Calculated properties

Q: What does r2SCAN give for Zr2O (P-3m1)?
A: The formation enthalpy is -1.91 eV/atom.

Q: What does r²SCAN+rVV10 give for CsTmZnS3 (Cmcm)?
A: The formation enthalpy is -1.80 eV/atom.

Task: estimate the r2SCAN result for MnRhAl2 (P4/mmm, no. 123).
Answer: formation enthalpy -0.71 eV/atom

Q: What does r2SCAN give for Sc8NiCu2 (C2/m, no. 12)?
A: The formation enthalpy is -0.19 eV/atom.

Q: What does r2SCAN give for Cr2Ru3Ir3 (Pm, no. 6)?
A: The formation enthalpy is -0.14 eV/atom.

Q: What does r2SCAN give for PdGaTeO6 (C2/c)?
A: The formation enthalpy is -1.10 eV/atom.

Q: What does r²SCAN+rVV10 give for LiTlOsCl6 (P-31c, no. 163)?
A: The formation enthalpy is -1.10 eV/atom.

Task: estimate the r2SCAN result for Cu5Au6Si (Immm, no. 71).
Answer: formation enthalpy 0.00 eV/atom